Computed values

monoclinic Ge4SSe2Te [Pm], sheet, 2L by rVV10 (remark: doubtful) → VBM depth below vacuum 4.65 eV
monoclinic YScTa2Ir4SbP3 [Pm] by r²SCAN → electron band mass 0.27 mₑ
monoclinic Y5ScSb6 [C2/m], substitutional Ge impurity at the Sb site (site 2 of 2), 1 in every 18 substituted by r²SCAN → substitutional energy 1.21 eV
monoclinic Li2BaSiSSe3 [Cm], substitutional Br impurity at the Se site (site 1 of 2), 1 in every 12 substituted by SOGGA → calculated maximum bandgap in the neighbourhood of the Fermi energy 1.468 eV, calculated gap between the highest occupied and lowest unoccupied levels 0.031 eV
tetragonal AgCu9 [P4/mmm], (101) face, 10.2 Å slab by GGA-PBEsol → near-Fermi-level density of states (DOS, window half-width ≈ 0.2 eV) 0.328 states/eV per atom
rhombohedral manganese hexafluorotitanate (MnTiF6) [R-3] by r²SCAN → unit-cell edge length a 5.261 Å, cell length c 13.82 Å
trigonal Al2NP [P3m1], substitutional Sn impurity at the P site (site 2 of 2), 1 in every 8 substituted by N12 (remark: doubtful: it includes the strain energy of another functional's geometry) → substitutional energy 2.70 eV
PbSnTe2, (11-20) film, approximately 9 Å thick, {110} in cubic notation, with selenium replacing the outermost tellurium by HSE → calculated energy band gap 1.07 eV
monoclinic lithium barium phosphate (LiBaPO4) [Cc], substitutional Si impurity at the P site, 1 in every 6 substituted by PET-OMat-S+D3(BJ) (machine-learned potential) → substitutional energy 1.17 eV
In8Te4Se3S [P3m1], neutral Te-on-Se antisite (site 2 of 3), 48-atom cell, from the pure elements by rVV10 → E_form 0.35 eV
orthorhombic Ti2Si3C5 [Imm2], neutral Si-on-Ti antisite, supercell size: 50 atoms by LDA → calculated maximum bandgap in the neighbourhood of the Fermi energy 1.067 eV, calculated gap between the highest occupied and lowest unoccupied levels 1.067 eV
tetragonal Cu2PSe4 [I-42m], (101) face, 9.7 Å slab by HISS (remark: doubtful: it includes the strain energy of another functional's geometry) → specific surface energy 0.19 J/m^2